Calculated properties

At the r2SCAN on HSE06 geometries level, Zn_Al-Si_Al in α-Al2O3 (R-3c) (charge -1, spin 1/2, about C1 symmetry, nucleus: O with 3 Al at 1.80 to 1.91 Å, 2.3 Å from the atom with the most spin) (remark: this charge is never the stable one; in a test radical the isotropic part was over 25% off the all-electron value) shows an isotropic ¹⁷O hyperfine coupling a of -103 MHz and an axial ¹⁷O hyperfine coupling b (A∥ = a + 2b) of -11.7 MHz. At the r2SCAN+rVV10//rev-vdW-DF2 level, the Rh(C2H4)2(acetylacetonato) complex on Rh(111) pre-dosed with 10.2 O per nm² (1.57 nm² cell, acac: acetylacetonate) (remark: the same calculation in rev-vdW-DF2 missed its lab check on clean surfaces; the energy of spin polarization is rev-vdW-DF2's; includes a transfer of charge that depends on the cell, and is probably overstated; the slab's lower magnetic state isn't used) shows an adsorption energy (negative if bound) of -1.74 eV.